DFT results

compound  symmetry  case  functional  volume [Å³ per atom]
GeSi2O6  C222  +0.8% uniaxial strain along [001]  rigid-ion Morse (force field)  15